- pristine fcc Cu, pulled normal to (117) at 0 K with the lateral lattice held and no shear, in its smallest cell, which allows no slip, tension positive: PBEsol normal stress (at 0% strain) 0.0 GPa, normal stress (at 3% strain) 5.7 GPa, normal stress (at 6% strain) 10.5 GPa, normal stress (at 9% strain) 14.6 GPa, normal stress (at 12% strain) 17.9 GPa, normal stress (at 15% strain) 20.6 GPa